crystal; symmetry; case; functional; remark; result
cubic tantalum metal; Im-3m; Cu_i diffusion; optB86b-vdW on r2SCAN geometries; not checked against measurements; solution energy at the highest saddle (against bulk Cu) 3.73 eV
tetragonal moly disilicide; I4/mmm; Li_i diffusion; RPBE on r2SCAN geometries; "not checked against measurements; may not be converged with the cell's size"; solution energy at the highest saddle (against bulk Li) 5.16 eV